Calculated properties

Zr2AuZn (No. 123) / r²SCAN / mean atomic volume 19 Å³ per atom
RuAgP (No. 129) / r²SCAN / Ru 4d PDOS at E_F (states/eV/Ru atom) 0.28 / Ag 4d PDOS at E_F (states/eV/Ag atom) 0.032 / P 3p PDOS at E_F (states/eV/P atom) 0.12
Au10Zn6Ga (No. 162) / r²SCAN / size of the Ga NMR quadrupolar coupling C_Q 7.69 MHz / highest nuclear quadrupole resonance frequency of gallium 3.84 MHz
Hf2GeSi (P21/m) / r²SCAN / optical reflectivity R at 450 nm 44 % / optical reflectivity R at 550 nm 49 % / optical reflectivity R at 633 nm 53 % / optical reflectivity R at 650 nm 53 %
La2Co5Si4 (No. 69) / r²SCAN / enthalpy of formation -0.5 eV atom⁻¹
KMgZnCl5 (No. 15) / r²SCAN+rVV10 / mean atomic volume 25 Å³ per atom
fcc Ar (Fm-3m) / r²SCAN+rVV10 / DOS effective mass m_d* of the conduction band 0.55 mₑ / CB effective density of states at room temperature 1e+19 cm⁻³ / hole effective mass m_h* 5.0 mₑ / m_h* (DOS) 15 mₑ / N_v at room temperature 1.5e+21 cm⁻³ / energy separation between the two highest valence bands 0.00 eV
ZnMnP2O7 (P-1) / r²SCAN+U / m_e* (12° from [01−1]) 0.45 mₑ / electron effective mass at 24° from the a axis 0.48 mₑ / m_e* (9° from [1−1−1]) 0.54 mₑ
Na3Ca2TaS6 (No. 12) / r²SCAN shifted to the HSE06 gap / refractive index at 589 nm for light polarized nearly perpendicular to the ab plane 2.56 / index of refraction for b-polarized light (589 nm) 2.67 / n(589 nm) at 8° from the a axis 2.69
TiFeGe (No. 139) / r²SCAN / (ρλ)_max (worst transport axis) 15.5 ×10⁻¹⁶ Ω m² / spin polarisation of the current 25 %
CsScP2Se7 (No. 5) / r²SCAN+rVV10 / average Bader volume per Cs atom 39.1 Å3 / average Bader volume per Sc atom 10.9 Å3 / average Bader volume per P atom 14.9 Å3 / average Bader volume per Se atom 34.5 Å3
C8H16Br2S2Se (C2/c) / r²SCAN+rVV10 / hole effective mass along the c axis 3.7 mₑ